We ran transition-state theory on r2SCAN+rVV10 on the reaction O-[C10H23Si]* + HfCp(NMe2)3 → O-Hf(C5H5)(NMe2)2* + [C10H23Si]NMe2 (HfCp(NMe2)3 = (cyclopentadienyl)tris(dimethylamido)hafnium) at a full inhibitor layer of (dimethylamino)dimethyl(octyl)silane (bound by SiMe2(nOct)(NMe2) + H* → SiC10H23* + C2H7N; 2.8 per nm²) on amorphous SiO₂ with 4.1 OH/nm² (1.45 nm² cell, gas at 10 Pa) (remark: not checked against measurements; a higher saddle may lie on the way; a spectator ligand has slipped on or left its metal; an unconfirmed saddle; one patch of a glass that a learned potential made; the slab has a lower form; with estimated vibrations) and found that its log10 of the reverse rate constant in s⁻¹ (250 °C) is 9.1.

We ran transition-state theory on ωB97M-V//r2SCAN+rVV10 on the reaction Ru(C5H5)(CO)2* + H2 → RuH(C5H5)(CO)2* + H* (with that H on an atom that held the fragment) on β-Si3N4(0001) with 6.0 OH and 6.0 NH per nm², carrying the product of O-H* + RuCpEt(CO)2 → O-Ru(C5H5)(CO)2* + C2H6 (1.50 nm² cell, gas at 10 Pa) (remark: not checked against measurements; a product has no bond to the surface, and might desorb; other bonds change too; the slab has a lower form) and found that its log10 of the reverse rate constant in s⁻¹ (250 °C) is -6.7.

When the reaction RuO4 → RuO3* + O* at a full inhibitor layer of 1-octanethiol (bound by OctSH → C8H17S* + ½ H2; 5.7 per nm²), less one molecule per cell, on clean Ru(0001) surface (1.57 nm² cell, gas at 10 Pa) is calculated with transition-state theory on optB88-vdW//r2SCAN+rVV10 (remark: not checked against measurements; from a constrained structure, not a true saddle; the reference layer relaxed to a lower form; with estimated vibrations), the log10 of the reverse rate constant in s⁻¹ (250 °C) is 12.2.

When the reaction MoCl5 → MoCl4* + Cl* at a full inhibitor layer of (dimethylamino)trimethylsilane (bound by SiMe3(NMe2) → SiC5H14N* + ½ H2; 2.0 per nm²) on clean Cu(100) surface (1.01 nm² cell, gas at 10 Pa) is calculated with transition-state theory on rev-vdW-DF2//r2SCAN+rVV10 (remark: not checked against measurements; an unconfirmed saddle; with estimated vibrations), the log10 of the reverse rate constant in s⁻¹ (400 °C) is 8.3 and the log10 of the reaction probability per collision (400 °C) is -3.0.

We ran transition-state theory on r2SCAN+rVV10 on the reaction O-H* + RuO4 → O-RuO3(OH)* on amorphous Al₂O₃ with 7.2 OH/nm² (1.11 nm² cell, gas at 10 Pa) (remark: this method missed its lab check on sticking probabilities; one patch of a glass that a learned potential made; the slab has a lower form) and found that its log10 of the reverse rate constant in s⁻¹ (250 °C) is 4.1.

We ran transition-state theory on ωB97M-V//r2SCAN+rVV10 on the reaction C6H15OSi* + H2O → C6H16OSi + OH* at a full inhibitor layer of butyl(dimethylamino)dimethylsilane (bound by SiMe2(nBu)(NMe2) + H* → SiC6H15* + C2H7N; 2.5 per nm²) on amorphous HfO2 with 6.7 OH per nm² (1.19 nm² cell, gas at 10 Pa) (remark: r2SCAN+rVV10 missed its lab check on layers' densities and losses; crowded by its periodic images; one patch of a glass that a learned potential made; other bonds change too) and found that its log10 of the reverse rate constant in s⁻¹ (250 °C) is 11.1.

When the reaction Ru(tmm)(CO)3 → Ru(tmm)(CO)2* + CO (Ru(tmm)(CO)3 = tricarbonyl(trimethylenemethane)ruthenium) at a full inhibitor layer of butylphosphonic acid (bound by BuPO3H2 → PC4H10O3* + H*; 2.8 per nm²), less one molecule per cell, on wz-CoO(0001) with 5.7 bridging OH nm⁻², as a model of the native oxide on cobalt (1.40 nm² cell, gas at 10 Pa) is calculated with transition-state theory on optB88-vdW//r2SCAN+rVV10 (remark: not checked against measurements; a product has no bond to the surface, and might desorb; an unconfirmed saddle; this method nearly closes the oxide's gap; with estimated vibrations), the log10 of the reverse rate constant in s⁻¹ (250 °C) is 3.3.

When the reaction C4H10O3P* + H2O → BuPO3H2 + OH* at a full inhibitor layer of butylphosphonic acid (bound by BuPO3H2 → PC4H10O3* + ½ H2; 5.2 per nm²) on bare cubic TaN(100), distorted (1.54 nm² cell, gas at 10 Pa) is calculated with transition-state theory on optB88-vdW//r2SCAN+rVV10 (remark: r2SCAN+rVV10 missed its lab check on layers' densities and losses; other bonds change too; the ideal slab's distortion is peculiar to this cell; the reference surface relaxed to a lower form), the log10 of the reverse rate constant in s⁻¹ (250 °C) is 10.8.

When the reaction [C4H4N]* + Mo(CO)6 → [C4H4N]Mo(CO)5* + CO at a full inhibitor layer of pyrrole (bound by pyrrole → C4H4N* + ½ H2; 3.9 per nm²) on bare TiN(100) (1.78 nm² cell, gas at 10 Pa) is calculated with transition-state theory on rev-vdW-DF2//r2SCAN+rVV10 (remark: not checked against measurements; an unconfirmed saddle; other bonds change too; with estimated vibrations), the log10 of the reverse rate constant in s⁻¹ (250 °C) is 8.7.

When the reaction O-H* + MoF6 → O-MoF5* + HF on Si₀.₅Ge₀.₅(100) with Si–Ge dimers each carrying OH on the Si and H on the Ge, the OH alternating sides along the row (1.22 nm² cell, gas at 10 Pa) is calculated with transition-state theory on rev-vdW-DF2//r2SCAN+rVV10 (remark: this method missed its lab check on sticking probabilities; one random arrangement of the alloy), the log10 of the reverse rate constant in s⁻¹ (250 °C) is 4.1 and the log10 of the reaction probability per collision (250 °C) is -1.7.

When the reaction MoOF4 → MoOF3* + F* at a full inhibitor layer of butanethiol (bound by BuSH → C4H9S* + ½ H2; 6.1 per nm²) on clean W(110) surface (1.48 nm² cell, gas at 10 Pa) is calculated with transition-state theory on optB88-vdW//r2SCAN+rVV10 (remark: not checked against measurements; from a constrained structure, not a true saddle; the top may be a constrained point on the way into the layer; with estimated vibrations), the log10 of the reverse rate constant in s⁻¹ (400 °C) is -5.9 and the log10 of the reaction probability per collision (400 °C) is -10.6.

When the reaction Ru(tmm)(CO)3 → Ru(tmm)(CO)2* + CO (Ru(tmm)(CO)3 = tricarbonyl(trimethylenemethane)ruthenium) at a full inhibitor layer of 3-hexyne (bound by hexyne + H* → C6H11*; 2.7 per nm²), less one molecule per cell, on amorphous MoO₃ with an OH density of 4.1 nm⁻², as a model of native Mo oxide (1.46 nm² cell, gas at 10 Pa) is calculated with transition-state theory on HSE06-D3(BJ)//r2SCAN+rVV10 (remark: not checked against measurements; an unconfirmed saddle; one patch of a glass that a learned potential made; with estimated vibrations), the log10 of the reverse rate constant in s⁻¹ (250 °C) is 10.7 and the log10 of the reaction probability per collision (250 °C) is -16.4.

We ran transition-state theory on r2SCAN+rVV10 on the reaction MoF6 → MoF4* + F* + F* at a full inhibitor layer of aniline (bound by aniline → C6H6N* + ½ H2; 2.6 per nm²), less one molecule per cell, on clean Mo(110) surface (1.54 nm² cell, gas at 10 Pa) (remark: not checked against measurements; from a constrained structure, not a true saddle; with estimated vibrations) and found that its log10 of the reverse rate constant in s⁻¹ (400 °C) is 12.0 and its log10 of the reaction probability per collision (400 °C) is 0.0.

We ran transition-state theory on r2SCAN+rVV10 on the reaction MoOCl4 → MoOCl4 (which only trades Cl with the surface, and is left with no bond to it) on Cl-passivated Si(100)-2×1 with each dimer atom bonded to one Cl (1.18 nm² cell, gas at 10 Pa) (remark: this method missed its lab check on sticking probabilities; a product has no bond to the surface, and might desorb; the saddle covers only part of the step) and found that its log10 of the reverse rate constant in s⁻¹ (250 °C) is 3.3.

We ran transition-state theory on optB88-vdW//r2SCAN+rVV10 on the reaction MoO2Cl2 → MoO2Cl* + Cl* on bare (010) surface plane of NiSi (Pnma indexing, shortest cell edge along b) (1.13 nm² cell, gas at 10 Pa) (remark: r2SCAN+rVV10 missed its lab check on sticking probabilities; a higher saddle may lie on the way; its electronic state is in doubt; the path was followed in a higher electronic state; the saddle may be that of another motion; the slab has a lower form) and found that its log10 of the reverse rate constant in s⁻¹ (250 °C) is -1.0.

We ran transition-state theory on rev-vdW-DF2//r2SCAN+rVV10 on the reaction C4H7O* + H2O → butanal + OH* at a full inhibitor layer of butanal (bound by butanal → C4H7O* + ½ H2; 6.1 per nm²) on clean Co(0001) surface (1.47 nm² cell, gas at 10 Pa) (remark: r2SCAN+rVV10 missed its lab check on layers' densities and losses; a higher saddle may lie on the way) and found that its log10 of the reverse rate constant in s⁻¹ (250 °C) is 9.5 and its log10 of the reaction probability per collision (250 °C) is -16.2.

We ran transition-state theory on rev-vdW-DF2//r2SCAN+rVV10 on the reaction O-H* + MoF6 → O-MoF5* + HF on GaN(0001) with 3/4 ML OH and 1/4 ML H₂O on the top-layer Ga atoms (1.05 nm² cell, gas at 10 Pa) (remark: this method missed its lab check on sticking probabilities; a higher saddle may lie on the way; the polar slab has an unscreened field; the slab has a lower form) and found that its log10 of the reverse rate constant in s⁻¹ (250 °C) is 9.5 and its log10 of the reaction probability per collision (250 °C) is 0.0.

When the reaction C2H3O2* + H2O → AcOH + OH* at a full inhibitor layer of acetic acid (bound by AcOH → C2H3O2* + ½ H2; 7.2 per nm²) on clean Pt(111) surface (1.67 nm² cell, gas at 10 Pa) is calculated with transition-state theory on rev-vdW-DF2//r2SCAN+rVV10 (remark: r2SCAN+rVV10 missed its lab check on layers' densities and losses; a higher saddle may lie on the way), the log10 of the reverse rate constant in s⁻¹ (250 °C) is 6.1 and the log10 of the reaction probability per collision (250 °C) is -6.6.

We ran transition-state theory on rev-vdW-DF2//r2SCAN+rVV10 on the reaction O-H* + MoCl5 → O-MoCl4* + HCl at a full inhibitor layer of trimethoxy(propyl)silane (bound by Si(nPr)(OMe)3 + H* → SiC5H13O2* + CH4O; 2.3 per nm²), less one molecule per cell, on m-ZrO₂(-111) hydroxylated with 4.5 bridging OH nm⁻² (1.33 nm² cell, gas at 10 Pa) (remark: not checked against measurements; other bonds change too; with estimated vibrations) and found that its log10 of the reverse rate constant in s⁻¹ (400 °C) is 11.1 and its log10 of the reaction probability per collision (400 °C) is 0.0.

When the reaction C2H3O2* + H2O → AcOH + OH* at a full inhibitor layer of acetic acid (bound by AcOH + OH* → C2H3O2* + H2O; 3.8 per nm²) on disordered RuO₂ on Ru(0001) with an OH density of 3.8 nm⁻² (ruthenium native-oxide model) (1.57 nm² cell, gas at 10 Pa) is calculated with transition-state theory on optB88-vdW//r2SCAN+rVV10 (remark: r2SCAN+rVV10 missed its lab check on layers' densities and losses; a structure isn't fully relaxed; its electronic state is in doubt; one patch of a glass that a learned potential made; other bonds change too; with estimated vibrations), the log10 of the reverse rate constant in s⁻¹ (250 °C) is 12.2, the Arrhenius activation energy of desorption of the gaseous product (250 °C) is 0.94 eV and the log10 of the rate constant of desorption of the gaseous product in s⁻¹ (250 °C) is 8.9.

We ran transition-state theory on r2SCAN+rVV10 on the reaction [C6H6N]* + MoCl5 → Cl* + [C6H6N]MoCl4 at a full inhibitor layer of aniline (bound by aniline + OH* → C6H6N* + H2O; 3.3 per nm²) on hydroxylated hexagonal La2O3(0001), with 10.0 OH per nm² (1.20 nm² cell, gas at 10 Pa) (remark: not checked against measurements; from a constrained structure, not a true saddle; other bonds change too; the constraint may raise the top; the slab has a lower form; the surface has many forms, and lower ones may exist; with estimated vibrations) and found that its log10 of the reverse rate constant in s⁻¹ (400 °C) is -4.5.